Crystal  Symmetry  System  Functional  Remark  Result
Rh2Si  Pnma  isostructural with Co2Si, with b the shortest axis and c the longest  r²SCAN  -  Bader net atomic charge on Rh with 5 Si and 8 Rh nearest neighbours -0.39 e; QTAIM atomic charge of Si surrounded by 9 Rh 1.05 e; Bader net atomic charge on Rh with 4 Si and 8 Rh nearest neighbours -0.66 e
Rh dissolved interstitially in a-SiCN:H with 21% H  -  in the +3 charge state, mean over the most stable site of each cell  r²SCAN  the glass is a bond-switching model; the guest binds to a flaw of the glass in some cells  atoms-in-molecules (AIM) charge on Rh -0.15 e; total spin magnetic moment 0.0 μ_B